Task: estimate the TASK result for Ga substituting for Si in Ag2ZnSiTe4 (space group I-4) (1 in 5).
Answer: theoretical largest Eg near the Fermi energy 1.587 eV and theoretical energy gap between occupied and unoccupied states 0.000 eV

Task: estimate the PBEsol result for a neutral Cu monovacancy in Cu6InO8Cl (space group No. 225) (32-atom cell).
Answer: DOS within ~0.4 eV of EF 0.446 states/eV per atom

Task: estimate the r2SCAN result for BaAg2BSe4 (space group No. 121).
Answer: lattice parameter along the a axis 6.872 angstrom, unit cell dimension c 7.984 angstrom, calculated density 5.987 g cm⁻³, mean nearest-neighbour distance 2.374 angstrom and closest atom–atom distance 2.064 angstrom

Task: estimate the r2SCAN result for FeSi-type OsSi.
Answer: formation enthalpy -0.38 eV atom⁻¹
In the lab, it shows a formation enthalpy of -65.2 kJ/mol (298 K).

Q: What does r2SCANh give for Pb substituting for Ga in K2LiGaAs2 (space group Cmce) (1 in 4)?
A: The net spin magnetic moment per cell is 1 Bohr magnetons and the maximum local spin moment is 0.091 Bohr magnetons.

Q: What does PBEsol give for a neutral native Sb interstitial in ordered In0.75Ga0.25Sb (space group No. 25) (32-atom cell, from the pure elements) (remark: doubtful)?
A: The ΔEf is 2.37 eV.

Q: What does HSE06 give for a Cd-on-Pd substitution in RhPdGa (space group No. 107) (1 in 9)?
A: The DOS within ~0.4 eV of EF is 0.394 states/eV per atom.

Task: estimate the r2SCAN result for a neutral Pt monovacancy in Rh5Pt (space group No. 189) (36-atom cell).
Answer: DOS within ~0.4 eV of EF 1.655 states/eV per atom

Q: What does PBEsol give for V2MnNi3Ga2 (space group No. 224)?
A: The volume is 11.7 Å³/atom.

Task: estimate the r2SCAN result for a Mg-on-Cu substitution (site 5 of 5) in Pt4NiCu11 (space group No. 69) (1 in 22).
Answer: DOS within ~0.4 eV of EF 0.558 states/eV per atom

Task: estimate the MEAM (force field) result for MoPd8 (space group No. 139) (remark: without LO-TO splitting).
Answer: top zone-centre optical mode 209 cm⁻¹

Task: estimate the r2SCAN+rVV10 result for RhPt5Zn6 (space group No. 10).
Answer: DOS within ~0.4 eV of EF 0.267 states/eV per atom

Task: estimate the r2SCAN result for a (11-20)-oriented SrCa2N2 surface (space group No. 164) (9.8 Å film).
Answer: E_vac − E_CBM 1.93 eV

Task: estimate the WC result for GeSiC (space group No. 109).
Answer: DOS within ~0.4 eV of EF 0.163 states/eV per atom

Task: estimate the HSE06 result for the (100) surface of Y2HfGa2 (space group P4/mbm) (18.2 Å film) (remark: doubtful: it includes the strain energy of another functional's geometry).
Answer: surface energy per unit area 1.78 J m⁻²

Task: estimate the r2SCAN+D3(BJ)-ATM result for Sb substituting for Se in Cs2SeF2Cl4 (space group I4/mmm) (1 in 4).
Answer: theoretical largest Eg near the Fermi energy 1.280 eV and theoretical energy gap between occupied and unoccupied states 0.518 eV